[PBEsol] Si (001) (2×1 phase, H-capped elsewhere), band of the symmetric Si-H stretch of SiH2 bonded to two Si (one mode per cell) at the reacting site after the step Si2H6(g) → Si2H5* + H* (at the two atoms of one dimer (bare Si and bare Si)), A_cell = 2.4 nm² (remark: not checked against measurements; the product may have lower forms; rough, from few k-points): IR intensity per cell summed over both in-plane directions = 80 km/mol
[rev-vdW-DF2] a-SiO2 with 4.1 surface OH sites per nm², band of the rock of CH3 bonded to Si (the highest in wavenumber of 3 such; 2 modes per cell) at the reacting site after the step O-H* + SiMe3Cl → O-SiMe2Cl* + CH4, A_cell = 1.5 nm² (remark: not checked against measurements; one small patch, and a learned potential made the glass; the product may have lower forms): infrared band strength per cell for out-of-plane polarisation = 36 km/mol